First-principles data

| Formula | Case | Theory | Remark | Result |
|---|---|---|---|---|
| Ag→Ru substitution (Ag in place of Ru) at the Σ3 (112)[1-10] symmetric tilt GB in CsCl-structure RuAl | on the most open Ru site of the GB, 1 solute/0.87 nm² | r²SCAN | not checked against measurements; the host has moments that may be an artifact | E_seg vs. substitutional solute in bulk RuAl (E_seg < 0: segregation favored) -0.01 eV |
| O vacancy with added NH near the interface of amorphous HfO2 on amorphous InGa3Zn2O8 | depth in a-HfO2 = 0.2 Å, relative to interface 1 | r²SCAN | one site in one model; not checked against measurements | free-radical NH binding energy (positive for binding), total charge 0 unchanged 4.97 eV |
| gas-phase dissociative electron attachment e⁻ + Zr(OMe)4(CO) → Zr(OMe)4⁻ + CO | - | ωB97M-V//ωB97X-D3(BJ) | not checked against measurements | thermochemical threshold at 0 K 0.63 eV |
| the aqueous cleavage of the Si-N bond of Si(OH)3-NH2 (a cluster model of silicon nitride) by water (helped by ethylenediamine) | 3 further explicit waters, etchant at 1 mol/L, associative path | PBE0-D3(BJ)/SMD//B3LYP-D4 | this method missed its lab check; the change with temperature is unreliable; ωB97M-V's Si-N barriers are far below those from measured etch rates | log10 k (Eyring, per bond, k in s⁻¹, 80 °C, 1 M etchant) 5.5 |
| SnF(NH2)⁺ + NH2⁻ channel in the electron-impact ion-pair dissociation of gas-phase SnF(NH2)2 | - | r2SCAN-D4//ωB97X-D3(BJ) | not checked against measurements | thermochemical threshold at 0 K 9.64 eV |
| gaseous MoHF2 | name: difluorohydridomolybdenum | r2SCAN-D4//ωB97X-D3(BJ) | the doublet is spin-contaminated, so the true gap may differ much | electronic energy of the doublet relative to the quartet 0.51 eV |
| 4H-SiC(11-20), otherwise H-terminated | reaction Cl* + H* → HCl(g) (recombinative desorption) at two bonded surface atoms (Si-Cl and C-H), 1.07 nm² simulation cell | HSE06-D3(BJ)//r2SCAN+rVV10 | not checked against measurements | reaction energy ΔEr to the isolated products 4.14 eV |
| amorphous indium gallium zinc oxide with an atomic ratio of In:Ga:Zn = 4:2:3 | O atom (bonded to 2 In and 2 Zn; 3.64 Å from the defect) at interstitial H (charge +1; as a hydroxyl; nearest metals Zn at 2.5 Å, In at 2.6 Å, Ga at 2.6 Å, In at 3.3 Å and Ga at 3.4 Å) | r²SCAN | not checked against measurements; a learned potential made the glass; includes a lasting rearrangement of the glass; without the cell's charged background, about 0.2 eV higher per unit of positive charge; with the core hole its sign may differ | O 1s binding energy shift without final-state effects, relative to the O average in the defect-free film 0.22 eV; initial-state O 1s core-level shift (CLS) from the same atom's binding energy in the pristine structure -0.11 eV |
| a free-standing (112) film of 8 cation layers cut from tetragonal (P42/nmc) HfO2 | indexed on a 3.6 × 3.6 × 5.2 Å cell, with 3 H2O taken up on each face per 36 Å² cell | one-shot HSE06 on r2SCAN+rVV10 orbitals and geometries | not checked against measurements; it may have no barrier to the lower form; some molecules are loosely bound and turn easily; sensitive to the arrangement of H; only metastable; the k-mesh can miss a band edge | ionisation energy (mean of both faces) 7.09 eV; EA (average of both surfaces) 0.70 eV; computed energy band gap (counting any surface states) 6.39 eV |
| dissociative electron ionisation of an isolated RuF3 molecule into RuF2⁺, atomic fluorine and 2 outgoing electrons | - | B2GP-PLYP-D3(BJ)//ωB97X-D3(BJ) | not checked against measurements | thermochemical threshold at 0 K 13.51 eV |
| a C dangling bond (backed by three Si) near the interface of SiO2 on the polar faces of 4H-SiC | 0.8 Å into the 4H-SiC from interface 2, the C face, (000-1), of 4H-SiC against SiO2, total charge 0, reaction: C-H + H2O → C-OH + H2 | HSE | one path at one site in one model; an end point may not be fully relaxed; the path dips below its end; not checked against measurements | ΔE_rxn 2.33 eV |
| wurtzite Al0.75Sc0.25N with 16.7% Ga on the cation sublattice | (0001) film biaxially strained by +1%, one Al28Sc12Ga8N48 SQS, P reversal in 48 f.u., lowest path found, path unconstrained | GGA-PBEsol | not checked against measurements | polarization switching barrier 73.9 meV per formula unit |